Calculated properties

the aqueous [Pb(CH$_{2}$N$_{5}$)(OH)(H$_{2}$O)$_{3}$] complex (roughly square pyramidal, singlet, ligand bound by 1 ring N; ligand, in any protonation state: 5-aminotetrazolate) was studied in ωB97M-V/SMD//B3LYP-D4 with no outer waters, where its IAO partial charge of Pb equals 1.19 e, its intrinsic atomic orbital charge on the 5-aminotetrazolate ligand equals -0.66 e, its IAO charge per coordinated H2O (avg.) equals 0.04 e, its intrinsic atomic orbital (IAO) charge of the hydroxo ligand equals -0.66 e and its charge of the most positive hydrogen atom in the intrinsic atomic orbital basis equals 0.417 e.